First-principles data

a-InGaZnO4, O atom (bonded to 4 Zn at 1.93 to 2.12 Å), quenched structure 8, no defects by r2SCAN with semicore states (remark: such values missed their lab check; a learned potential made the glass) -> oxygen-17 quadrupolar coupling C_Q 3.40 MHz